DFT results

Calculations on trigonal Ba3FeNb2O9 [P-3m1] with HSE06 hybrid DFT yield a net spin moment of 0.27 μB per atom.

With OFR2, we obtain for orthorhombic Ti2CrCN2 [Fmm2] (P = 8 GPa) a net spin moment of 0.00 μB per atom.

Calculations on MnAt2 [C2/m] with rVV10 yield a net spin moment of 0.00 μB per atom.

Calculations on YMnC2 [Cmcm] (spins up-up-down-down) with r2SCAN meta-GGA yield a net spin moment of 0.00 μB per atom.

Calculations on cubic Ni7Cd [Fm-3m] (keeping the Ni7Zn lattice) with PBEsol+SOC (remark: doubtful) yield a net spin moment of 0.37 μB per atom.

Calculations on UPdZn4 [F-43m] with mBEEF yield a net spin moment of 0.57 μB per atom.

Calculations on orthorhombic Mo3Pt3Co2 [Pmm2] ([001]–[100] shear strain: +4.5%) with r2SCAN meta-GGA yield a net spin moment of 0.44 μB per atom.

Calculations on GdScP2 [R-3m] with HSE06 hybrid DFT yield a net spin moment of 1.75 μB per atom.

With GGA-PBEsol, we obtain for monoclinic GdO2 [C2/m] a net spin moment of 2.33 μB per atom.

With r²SCAN+D3(BJ), we obtain for orthorhombic CuCoCl3 [Cmc2_1] a net spin moment of 0.60 μB per atom.

Calculations on tetragonal Sc2CrNi9 [P4/mmm] with PBEsol+SOC yield a net spin moment of 0.07 μB per atom.

Calculations on tetragonal SmS2 [P4/nmm] with rVV10 yield a net spin moment of 1.72 μB per atom.

Calculations on CrTi5MoN7 [R3m] (on the lattice of CrTi5HfN7) with r2SCAN meta-GGA yield a net spin moment of 0.17 μB per atom.

With GGA-PBEsol, we obtain for Fe2Ni3Ge [P-3m1] (remark: doubtful: the cells may differ in a second way, such as a distortion that only some of them made, so their differences needn't come from the stated change) a net spin moment of 0.98 μB per atom.

Calculations on tetragonal Co2Al3 [I4/mmm] with DFT-LDA yield a net spin moment of 0.11 μB per atom.

With r2SCAN meta-GGA, we obtain for cubic Hf2CrMn [Fm-3m] a net spin moment of 0.70 μB per atom.

With DFT-LDA, we obtain for tetragonal NpIr2Ge2 [I4/mmm] a net spin moment of 0.78 μB per atom.

Calculations on CrIn12 [Im-3] with r2SCAN meta-GGA (remark: not the ground state) yield a net spin moment of 0.31 μB per atom.

Calculations on orthorhombic MnCoSi [Pnma] (-2% uniaxial strain along [010]) with GGA-PBEsol yield a net spin moment of 1.06 μB per atom.

With DFT-LDA, we obtain for monoclinic CoFCl [P2_1/m] (↑↑↓↓ spin order) a net spin moment of 0.00 μB per atom.

With HSE06 hybrid DFT, we obtain for tetragonal MnPt4Zn [P4/mmm] (remark: not the ground state) a net spin moment of 0.78 μB per atom.

With PBEsol+SOC, we obtain for tetragonal GdSc2ZnN [P4/mmm] (P = 10 GPa) a net spin moment of 1.47 μB per atom.

Calculations on tetragonal Ti3Cr2C2N3 [I4mm] with DFT-LDA yield a net spin moment of 0.28 μB per atom.

Calculations on tetragonal Fe13CoIr2 [P4/mmm] with r2SCAN meta-GGA yield a net spin moment of 2.44 μB per atom.